compound & space group & method & result \\
\hline
LiBH$_{4}$ (lithium borohydride) & P4$_{2}$/mnm & rev-vdW-DF2 & magnetic moment 0.0 μB per atom \\
HgCrF$_{8}$ & Cmmm & r²SCAN+rVV10 & density 5.18 g/cm³; energy above competing phases 74 meV/atom; cohesive energy 3.10 eV/atom \\
polar lithium osmate & - & DFT (r2SCAN) & density 8.33 g/cm³; energy above competing phases -35 meV/atom; cohesive energy 5.16 eV/atom \\
K$_{2}$LiCuF$_{6}$ & Fm-3m & derived from harmonic phonons (r²SCAN, with PBEsol's Born charges) & harmonic heat capacity per volume at 298 K by r2SCAN 2.92 MJ/(m³·K) \\